First-principles data

PET-MAD-S 1.6 (machine-learned potential) gives TcN in Fm-3m an energy relative to the NiAs type structure of 433.9 meV/atom.

rSCAN gives δ1-molybdenum mononitride (remark: doubtful: it includes the strain energy of another functional's geometry) an energy relative to the NiAs type structure of 80.72 meV/atom.

r²SCAN predicts that titanium monotelluride (TiTe) in F-43m, No. 216 (remark: doubtful: it includes the strain energy of another functional's geometry) has an energy relative to the NiAs type structure of 277.6 meV/atom.